First-principles data

Calculations on tetragonal Sn₃Ge₃Se₅Te [P4mm, tetragonal] with PET-OMat-S (machine-learned potential) (remark: without LO-TO splitting) yield a highest zone-center phonon frequency of 195 cm-1.
Calculations on TiSi2O6 [C2] (+5.4% shear strain between [001] and [010]) with LDA (remark: doubtful) yield a mean electron effective mass of 6.16 m_e.
Calculations on monoclinic RuAg₂O₂F₄ [C2/m, monoclinic] with r2SCAN yield a computed band gap of 0.89 eV.
Calculations on tetragonal IrCo₃Al₄ [P4/mmm, tetragonal] with PBEsol yield a bulk modulus of 207 GPa.